DFT results

Q: What does RPBE give for a (11-20)-oriented surface of Zr-Ag-Cd compound ZrAgCd (P6_3/mmc, no. 194) (slab: large)?
A: The ΔE_F (RPBE) is -1.94 eV.

Q: What does RPBE give for a (107)-oriented surface of Zr-Cd compound Zr3Cd4 (I4/mmm, no. 139) (slab: large)?
A: The ΔE_F (RPBE) is -2.287 eV.

Q: What does RPBE give for B1 ZrN(100) surface (slab: large)?
A: The ΔE_F (RPBE) is -2.083 eV.